First-principles data

compound; symmetry; system; expt.; method; result
ordered Cd0.25Zn0.75Se; I-42m, tetragonal; (102) slab; -; r2SCAN+rVV10; surface energy per unit area 0.5 J m⁻²
orthorhombic PdSe2; Pbca; -; density 6.77 g/cm³ (distorted pyrite-type orthorhombic); r2SCAN+rVV10; "mass density 6.67 g cm⁻³; E_hull (compound itself excluded from the hull) 8 meV per atom; cohesive energy 3.58 eV per atom"